With PBEsol on rescaled r2SCAN geometries, we obtain for fluorine trapped by the carbon vacancy in TiC in No. 225 (F coordinated by 6 Ti) (remark: not checked against measurements) a vacancy trapping energy of interstitial fluorine neglecting zero-point energy (positive when trapping is favorable) of 3.28 eV and an E_b(F–vacancy) for interstitial F (positive = bound, incl. r²SCAN ZPE) of 3.29 eV.

With PBEsol on rescaled r2SCAN geometries, we obtain for F trapped at a vacancy of Ta in TaB2 in P6/mmm (F next to 1 B, host B displaced off the lattice sites) (remark: not checked against measurements; the real crystal is probably full of vacancies, unlike this ideal one) a vacancy trapping energy of interstitial fluorine neglecting zero-point energy (positive when trapping is favorable) of 3.86 eV and an E_b(F–vacancy) for interstitial F (positive = bound, incl. r²SCAN ZPE) of 3.85 eV.

With r2SCAN+rVV10 on rescaled r2SCAN geometries, we obtain for F trapped at a vacancy of Si in NiSi2 in Fm-3m (F next to 1 Si and 1 Ni) (remark: not checked against measurements) a vacancy trapping energy of interstitial fluorine neglecting zero-point energy (positive when trapping is favorable) of 1.14 eV and an E_b(F–vacancy) for interstitial F (positive = bound, incl. r²SCAN ZPE) of 1.11 eV.